crystal & system & functional & remark & log10 of the defect's diffusivity in cm²/s (at 100 °C, Fermi level at the conduction band minimum, with trapping at charge -1) & log10 of the defect's diffusivity in cm²/s (at 200 °C, Fermi level at the conduction band minimum, with trapping at charge -1) & log10 of the defect's diffusivity in cm²/s (at 300 °C, Fermi level at the conduction band minimum, with trapping at charge -1) & log10 of the defect's diffusivity in cm²/s (at 400 °C, Fermi level at the conduction band minimum, with trapping at charge -1) \\
\hline
interstitial H in amorphous InGaZnO4 of low density (5.24 g/cm³) & mean over samples & HSE06 (relaxed in HSE06) + transition-state theory with r2SCAN prefactors & a learned potential made the glass; the activation energy is too high, to judge by measurements & -18.7 & -15.2 & -12.9 & -11.3 \\